First-principles data

When monoclinic NbSi$_{3}$C$_{3}$Sn (space group No. 6) is calculated with GGA-PBEsol, the bulk modulus is 118 GPa. When cubic Ta-Ru-Ni compound TaRuNi$_{4}$ (space group No. 216) is calculated with GGA-PBEsol, the bulk modulus is 268 GPa.